Simulation summary

Calculations on Ba2Au3Ge5 (P4mm) with r2SCAN yield a net spin moment of 0.00 μB per atom. Calculations on olivine-type NaLuGeO4 with r2SCAN yield a net spin moment of 0.00 μB per atom. With r2SCAN, we obtain for cubic MgPd2Cu (No. 225) a net spin moment of 0.00 μB per atom. With r2SCAN+rVV10, we obtain for cubic RbCaBr3 a net spin moment of 0.00 μB per atom. Calculations on tetragonal ScFeZnGa4 (No. 123) with r2SCAN yield a net spin moment of 0.00 μB per atom. Calculations on monoclinic TaO2(ClO2) (No. 4) with PBEsol yield a net spin moment of 0.00 μB per atom. With r2SCAN, we obtain for cubic TmPt2Al (No. 225) (remark: 4f moments left out) a net spin moment of 0.00 μB per atom. Calculations on trigonal RbLa2PaO6 (No. 164) with r2SCAN yield a net spin moment of 0.00 μB per atom. With PBEsol, we obtain for cubic Co2BeAl (No. 225) a net spin moment of 0.00 μB per atom. With HSE06, we obtain for tetragonal Zn2SiS4 (No. 82) a net spin moment of 0.00 μB per atom. Calculations on orthorhombic KCuThSe3 (No. 63) with r2SCAN yield a net spin moment of 0.00 μB per atom. Calculations on LiZnPS4 (I-4) with optB86b-vdW yield a net spin moment of 0.00 μB per atom. With r2SCAN+rVV10, we obtain for orthorhombic Ba7Ga4Sb9 (No. 59) a net spin moment of 0.00 μB per atom. Calculations on CaRuAsF (P4/nmm) with r2SCAN yield a net spin moment of 0.00 μB per atom. With r2SCAN+rVV10, we obtain for CaMgTe2 (R-3m) a net spin moment of 0.00 μB per atom. With r2SCAN+rVV10, we obtain for rhombohedral Zn3BeTe4 (No. 160) a net spin moment of 0.00 μB per atom. With r2SCAN+rVV10, we obtain for NaBaBi (P63/mmc) a net spin moment of 0.00 μB per atom. Calculations on BaSrMoO5 (Pna21) with r2SCAN yield a net spin moment of 0.00 μB per atom. With r2SCAN, we obtain for orthorhombic MoRuP a net spin moment of 0.00 μB per atom. Calculations on wolframite InTaO4 (No. 13) with HSE06 yield a net spin moment of 0.00 μB per atom. With r2SCAN, we obtain for monoclinic XeIBr (No. 14) a net spin moment of 0.00 μB per atom. Calculations on CaNi4B (P6/mmm) with r2SCAN yield a net spin moment of 0.00 μB per atom. Calculations on tetragonal Zr2N (No. 141) with r2SCAN yield a net spin moment of 0.00 μB per atom. With r2SCAN+U, we obtain for rhombohedral In3Cr5O12 (No. 146) a net spin moment of 0.75 μB per atom. Calculations on hexagonal Mg6RhCd2 (No. 189) with PBEsol yield a net spin moment of 0.00 μB per atom. Calculations on Cu2HgSiS4 (Pmn21) with HSE06 yield a net spin moment of 0.00 μB per atom. Calculations on tetragonal GaSbO4 (No. 113) with HSE06 yield a net spin moment of 0.00 μB per atom. Calculations on Cs5Ag2Cl4 (P4/mmm) with vdW-DF3-opt2 yield a net spin moment of 0.00 μB per atom. With HSE06+D3, we obtain for cubic Ca3AsBr3 (No. 221) a net spin moment of 0.00 μB per atom. Calculations on tetragonal CsCd4As3 (No. 123) with r2SCAN+rVV10 yield a net spin moment of 0.00 μB per atom. Calculations on tetragonal Os2CuAu2Al3 (No. 123) with PBEsol yield a net spin moment of 0.00 μB per atom. Calculations on hexagonal ScOCl (No. 187) with r2SCAN+rVV10 yield a net spin moment of 0.00 μB per atom.